First-principles data

## InSc3S6 (R3)
PBEsol results
volume: 21.0 Å³ per atom

## CoFeRu4Sc6 (P4/mmm), 1 + 1 superlattice
MACE-MPA-0 (machine-learned potential) results
volume: 16.3 Å³ per atom